Simulation summary

Crystal, Symmetry, System, Theory, Remark, Result, observed
Hg2CuTi-type Ti2CoGa, -, -, r²SCAN, doubtful, lowest optical phonon at the zone centre (negative if imaginary) 171.9 cm⁻¹, -
ScInZnSe3, Cmcm, -1% equibiaxial strain in (010), r²SCAN, -, lowest optical phonon at the zone centre (negative if imaginary) 10.54 cm⁻¹; mean electronic relative permittivity 8.927; long-wavelength refractive index (mean over directions) 2.988, -
PbZnS2, Pmn21, -, r²SCAN, -, lowest optical phonon at the zone centre (negative if imaginary) 30.36 cm⁻¹, -
InBiO4, Cmmm, -, LDA, -, lowest optical phonon at the zone centre (negative if imaginary) -43.49 cm⁻¹, -
Sc2Al3, P4/m, -, PET-MAD-S 1.6 (machine-learned potential), -, lowest optical phonon at the zone centre (negative if imaginary) 160.7 cm⁻¹, -
TiPd7, I4/mmm, +1.2% biaxial strain in the (100) plane, EAM (force field), -, lowest optical phonon at the zone centre (negative if imaginary) 78.23 cm⁻¹, -
WOBr3, C2/m, -1% [100] uniaxial strain, rVV10, -, lowest optical phonon at the zone centre (negative if imaginary) 35.43 cm⁻¹, -
NbRuIrCo, Pmmm, at 4.5 GPa, HISS, -, lowest optical phonon at the zone centre (negative if imaginary) 165.8 cm⁻¹, -
PdPtSn2S8, P-1, +3.6% equibiaxial strain in (100), rVV10, -, lowest optical phonon at the zone centre (negative if imaginary) 68.36 cm⁻¹, -
1T-PdTe2, -, -1.5% [0001] uniaxial strain, r²SCAN, -, lowest optical phonon at the zone centre (negative if imaginary) 74.43 cm⁻¹, -
Cd3Hg3Se2S4, Cm, -, GGA-PBEsol, -, lowest optical phonon at the zone centre (negative if imaginary) 25.76 cm⁻¹, -
LaPtCuGa, R3m, -, MACE-MPA-0 (machine-learned potential), -, lowest optical phonon at the zone centre (negative if imaginary) 58.82 cm⁻¹, -
Nd2PSb, P4/mmm, on the lattice of La2PSb, MACE-MPA-0 (machine-learned potential), -, lowest optical phonon at the zone centre (negative if imaginary) 41.24 cm⁻¹, -
Ga3As2Sb, P31m, -, r²SCAN, -, lowest optical phonon at the zone centre (negative if imaginary) 52.76 cm⁻¹; mean lattice thermal conductivity at 300 K 20.56 W/(m K); lattice thermal conductivity across the c axis at 300 K 20.78 W/(m K); lattice thermal conductivity along the c axis at 300 K 20.11 W/(m K); mean lattice thermal conductivity at 300 K with a single isotope of each element 20.94 W/(m K), -
CsKLi2O2, Cm, -, MACE-MPA-0 (machine-learned potential), -, lowest optical phonon at the zone centre (negative if imaginary) 40.20 cm⁻¹, -
cubic Si3N4, -, shear strain of +1.8% between the [001] and [110] directions, GGA-PBEsol, -, lowest optical phonon at the zone centre (negative if imaginary) 306.4 cm⁻¹; mean electronic relative permittivity 5.318; long-wavelength refractive index (mean over directions) 2.306, "unstrained Si3N4 (amorphous): electronic permittivity 4.2, refractive index 2.013 (at 700 nm)"
L21 HfPd2Sn, -, -, r²SCAN, -, lowest optical phonon at the zone centre (negative if imaginary) 89.40 cm⁻¹, -
Cs2Ti2O5, C2/m, -, GGA-PBEsol, -, lowest optical phonon at the zone centre (negative if imaginary) 46.59 cm⁻¹; mean electronic relative permittivity 3.901; long-wavelength refractive index (mean over directions) 1.975, -
ordered Mg0.8Zn0.2S, I4/m, -, HSE, -, lowest optical phonon at the zone centre (negative if imaginary) 47.69 cm⁻¹, -
TiNiSb, P4/nmm, -, SevenNet-l3i5 (machine-learned potential), -, lowest optical phonon at the zone centre (negative if imaginary) 70.25 cm⁻¹, -
ordered Cs0.5Li0.5I, P4/nmm, -3% [001] uniaxial strain, GGA-PBEsol, -, lowest optical phonon at the zone centre (negative if imaginary) 20.66 cm⁻¹; mean electronic relative permittivity 3.445; long-wavelength refractive index (mean over directions) 1.856; birefringence (extraordinary less ordinary index) -0.032, -
Ga4InSb5, Imm2, -, GGA-PBEsol, -, lowest optical phonon at the zone centre (negative if imaginary) 37.92 cm⁻¹, -
V4Rh4Ga2BiSb, I-4, same cell size and shape as Nb4Rh4Ga2BiSb, PET-MAD-S 1.6 (machine-learned potential), -, lowest optical phonon at the zone centre (negative if imaginary) 63.40 cm⁻¹, -
chalcopyrite CuAlS2, -, -3% equibiaxial strain in (110), PET-OMAD-S (machine-learned potential), -, lowest optical phonon at the zone centre (negative if imaginary) 65.90 cm⁻¹, -